First-principles data

hexagonal BaAl$_2$O$_4$ (P6$_3$), temperature: 300 | Boltzmann equation in PBEsol | average lattice thermal conductivity at room temperature from the Boltzmann transport equation (PBEsol): 1.36 W/(m K) | lowest directional κ$_L$ at room temperature from the PBEsol phonon Boltzmann transport equation: 1.02 W/(m K) | PBEsol-BTE phonon thermal conductivity anisotropy factor (maximum/minimum) at room temperature: 2.01 | PBEsol-BTE average phonon linewidth normalized by frequency at room temperature: 5.19 % | coherence fraction κ$_C$/κ$_L$ at room temperature (PBEsol, BTE): 62.18 %
Mg2 O3 Sr1 (Cmc2$_1$), treated as non-magnetic | r²SCAN | theoretical density: 3.58 g/cm³ | cohesive energy (E$_{coh}$): 5.14 eV per atom
BaBi2 (P21/m), compare: mixture | PBEsol against the same mixture relaxed again | ΔE vs. competing-phase mixture (PBEsol): -11 meV atom⁻¹
Ga1 Ge1 Pt4 Sc2 (P4/mmm) | r²SCAN | average volume per atom: 16.0 Å^3/atom